Calculated properties

Cs₂CeGe₃O₉ [P6₃/m]; r2SCAN shifted to the HSE06 gap; long-wavelength index of refraction: 1.73; electronic part of the relative permittivity (εel): 2.98; real part of the complex refractive index at 589 nm: 1.76; birefringence Δn at long wavelengths: 0.045; birefringence at 589 nm: 0.050; reciprocal dispersive power: 34
KCaRhH₆ (potassium calcium rhodium hydride) [F-43m]; r2SCAN shifted to the HSE06 gap; long-wavelength index of refraction: 1.92; electronic part of the relative permittivity (εel): 3.67; real part of the complex refractive index at 589 nm: 1.97; reciprocal dispersive power: 25; E_onset (direct absorption, α = 1/μm): 4.51 eV; calculated E_onset − Eg: 0.24 eV